Calculated properties

## gaseous InHMeCl, name: chlorohydrido(methyl)indium
ωB97M-V//ωB97X-D3(BJ) results
Cl 3p character of the orbital vacated on vertical ionization: 42 %
C 2p character of the orbital vacated on vertical ionization: 33 %
H 1s character of the orbital vacated on vertical ionization: 16 %
In 5p character of the orbital vacated on vertical ionization: 5 %
RMS radius of the orbital vacated by vertical ionization: 2.2 Å

## gaseous SnCl4(PH3), name: tetrachloro(phosphine)tin
ωB97M-V//ωB97X-D3(BJ) results
Cl 3p character of the orbital vacated on vertical ionization: 44 %
P 3p character of the orbital vacated on vertical ionization: 40 %
P 3s character of the orbital vacated on vertical ionization: 9 %
H 1s character of the orbital vacated on vertical ionization: 5 %
RMS radius of the orbital vacated by vertical ionization: 2.3 Å